Calculated properties

Crystal	System	Method	Remark	Isotropic ²⁹Si hyperfine coupling a [MHz]	Axial ²⁹Si hyperfine coupling b (A∥ = a + 2b) [MHz]
diamond cubic Si	substitutional gold neighboring an interstitial hydrogen atom (Au_Si–H_i), charge +1, spin 1/2, about C1 symmetry, nucleus: Si with 4 Si at 2.36 to 2.37 Å, 3.8 Å from the atom with the most spin	PBEsol on HSE06 geometries	the isotropic part lacks core polarization	-11.8	-3.41